Computed values

iridium (#225), solute In on the (111) surface, In adatom attached to the close-packed B-type step (triangular microfacet) of unreconstructed vicinal (332), terrace width 12.5 Å, one In per 8.1 Å of step
functional: PBEsol
height above the unrelaxed step edge: 0.09 Å
offset from the unrelaxed step edge towards the lower terrace: 2.32 Å
shortest In-Ir distance: 2.78 Å